DFT results

C [Fd-3m], N on C's site next to O on C's site, charge -1, Cs symmetry
functional: HSE06 at r²SCAN's lattice
mean O–C distance (defect O to 2 C neighbours): 1.363 Å
mean N–C distance (defect N to 3 C neighbours): 1.444 Å